Simulation summary

When Mg3Pd4Al2 [P-3m1] is calculated with vdW-DF-cx (remark: doubtful: it includes the strain energy of another functional's geometry), the energy of formation is -0.70 eV per atom.